DFT results

Ba4Mg3Li [#123]
functional: r2SCAN
crystal density: 3.067 g/cm³
mean NN distance: 3.799 Å
lattice constant a: 4.409 Å
lattice constant c: 17.52 Å
average distance from the Li site to its 8 nearest neighbors: 3.861 Å

Ba3Ti2O3S4 [#173]
functional: HSE06
heat of formation: -2.50 eV/atom

ordered In0.5Ga0.5Bi [#12], +2.4% biaxial strain parallel to (001)
functional: SOGGA
theoretical energy gap: 0.00 eV

Zr5W2 [#166]
functional: r2SCAN
remark: doubtful: the cells may differ in a second way, such as a distortion that only some of them made, so their differences needn't come from the stated change
B_0: 115 GPa

CsH [#221], +2% biaxial strain parallel to (111)
functional: vdW-DF-C09
remark: doubtful
CBM effective mass: 0.37 m_e

Sb5Ga3N4As4 [#160]
functional: GAM
average DOS within approximately ±0.4 eV of the Fermi level: 0.255 states/eV per atom

Ta4W [I4/m]
functional: WC
V/N: 17.3 A^3/atom

Zr4N3 [R3m], -0.8% biaxial strain in the (0001) plane
functional: MACE-MPA-0 (machine-learned potential)
V/N: 13.9 A^3/atom